Calculated properties

Q: What does r2SCAN+rVV10 give for monoclinic PtNb$_2$Se$_2$S$_4$ (C2/m)?
A: The nearest neighbours (Pt–S) is 2.33 Å, the nearest neighbours (Nb–S) is 2.48 Å and the nearest neighbours (Nb–Se) is 2.63 Å.

Task: estimate the r2SCAN+rVV10 result for monoclinic Bi$_2$Sn$_2$Ba$_3$ (C2/m).
Answer: absorption of a small sphere in water (400 to 700 nm) 16 μm²/μm³ and absorption of a small sphere in water (700 to 1350 nm) 6.9 μm²/μm³

Task: estimate the r2SCAN + SOC result for triclinic NbTeO$_5$ (P1).
Answer: valence spin splitting 8 meV and conduction spin splitting 76 meV

Q: What does r2SCAN+U give for RbNpVBr6 (P-31c)?
A: The volume is 38.0 Å³/atom.